Calculated properties

| crystal | space group | system | functional | remark | ionization potential (IP) [eV] |
|---|---|---|---|---|---|
| trigonal Pb₂CdTe₃ | No. 164 | (112̄0) face, 11.1 Å slab | GGA-PBEsol | - | 4.78 |
| tetragonal calcium tungstate | No. 88 | (101) face, 14.2 Å slab | r²SCAN | - | 6.38 |
| LiBaP | P-6m2 | (11-20) surface, 17.5 Å film | LAK | - | 2.89 |
| orthorhombic rubidium difluoroiodate | No. 29 | (100) face, 4.2 Å slab | r2SCAN+rVV10 | - | 7.16 |
| monoclinic RhTeBr | No. 12 | sheet, 2-layer | TASK | - | 5.28 |
| tetragonal K₂MnCl₄Br₂ | No. 139 | (101) face, 11.3 Å slab | HSE | - | 7.26 |
| tetragonal LaTiAlGe₂ | No. 119 | (100) face, 4.1 Å slab | r2SCAN+SOC | - | 4.45 |
| orthorhombic ordered BaSe₀.₅Te₀.₅ | No. 59 | (010) face, 13.5 Å slab | HSE | - | 4.65 |
| monoclinic IrBiSe | No. 14 | (100) face, 12.7 Å slab | HSE | doubtful: this k-mesh is coarse for a metal | 4.66 |
| orthorhombic CsHg₂GaTe₄ | No. 23 | (001) face, 14.1 Å slab | GGA-PBEsol | - | 5.29 |
| monoclinic ScOF | P21/c | (010) surface, 10.2 Å film | GGA-PBEsol | - | 3.81 |
| tetragonal ZrSnO₄ | No. 119 | (100) face, 5.9 Å slab | r²SCAN | - | 6.58 |
| monoclinic GaAlSe₃ | No. 12 | sheet, 1-layer-thick film | GAM | - | 6.04 |
| ZrS₂Br₂ | - | sheet | r²SCAN | - | 6.44 |
| monoclinic Cd₃Hg₂S₃Se₂ | No. 5 | (100) face, 18.8 Å slab | r²SCAN | - | 6.07 |
| α-YSF | P4/nmm | (100) surface, 3.7 Å film | r2SCAN+D3(BJ)+SOC | - | 6.73 |
| molybdenum ditelluride | - | substitutional Cr impurity at the Mo site in a sheet, 1/12 substitution | GGA-PBEsol | - | 4.91 |
| monoclinic Sn₃PtS₈ | No. 10 | sheet, 2-layer | DFT-LDA | - | 6.58 |
| ordered GaTe₀.₅S₀.₅ | - | sheet | N12 | - | 5.27 |
| monoclinic RuPS | No. 14 | (100) face, 10.7 Å slab | rev-vdW-DF2 | - | 5.45 |
| BaCoTaO5 | C2/c | (010) surface, 9.5 Å film | vdW-DF-C09 | - | 4.57 |
| ScSbSe3 | P21/m | sheet, 1 layer | BEEF-vdW | - | 5.79 |
| FeSbSe | P21/c | (010) surface, 12.1 Å film | SCAN+rVV10 | - | 4.78 |
| monoclinic Zn₅S₂SeTe₂ | No. 8 | (010) face, 6.0 Å slab | HSE12 | - | 6.36 |
| trigonal AlPSiS | No. 156 | sheet, 2-layer | DFT-LDA | doubtful | 6.34 |
| tetragonal Na₄UO₅ | No. 87 | (001) face, 6.9 Å slab | HISS+SOC | - | 5.11 |
| tetragonal MgCu₂GeSe₄ | No. 121 | (100) face, 8.6 Å slab | HISS | - | 6.38 |
| InGaSSe | Pmn21 | (100) surface, 11.7 Å film | HSEsol | - | 6.31 |
| NdTlS2 | R-3m | (11-20) surface, 4.1 Å film | PBEsol+SOC | - | 4.49 |
| orthorhombic In₂AlAs₃ | No. 36 | (110) face, 4.1 Å slab | r²SCAN | - | 5.72 |
| orthorhombic Al₃B₂As₅ | No. 44 | (100) face, 7.4 Å slab | DFT-LDA | - | 5.37 |
| monoclinic bismuth sulfobromide | No. 11 | sheet, 2-layer | HSE06+D3 | - | 7.03 |